Simulation summary

BLYP run on Ge₂Ni₂Pd(010) [Pm], film thickness 5.5 Å finished: workfunction = 4.3 eV
DFT-PBEsol run on Al₃GaIn₂N₇Sc [Cm] finished: calculated electronic band gap = 1.6 eV
hybrid DFT (HSE06) run on CaPd2GeSi [I4mm], Ga substituting for Si, 1 in 5 finished: average DOS within approximately ±0.4 eV of the Fermi level = 0.415 states/eV per atom
DFT-PBEsol run on CsH₆AsC₂Se₂ [C2/c], neutral vacancy on the As sublattice, 48-atom supercell (remark: doubtful) finished: calculated maximum gap around the Fermi energy = 0.820 eV